DFT results

Ga2AsBi (P-4m2), -2.25% biaxial strain in the (110) plane | AM05 | energy relative to the unstrained cell: 7.207 meV/atom | mean in-plane stress, positive in tension: -1.948 GPa
β-CsPbI₃, under biaxial strain of -4.5% in the (001) plane | vdW-DF2 | energy relative to the unstrained cell: 27.30 meV/atom | mean in-plane stress, positive in tension: -2.110 GPa
MgZnGeO4 (I212121), +2.4% uniaxial strain along [010] | MACE-MPA-0 (machine-learned potential) | energy relative to the unstrained cell: 1.190 meV/atom | uniaxial stress, positive in tension: 1.337 GPa
ordered Zr₀.₂₅Ti₀.₇₅Si (Pmmm, #47), under uniaxial strain of -1% in the [100] direction | SevenNet-l3i5 (machine-learned potential) | energy relative to the unstrained cell: 0.134 meV/atom | uniaxial stress, positive in tension: -0.283 GPa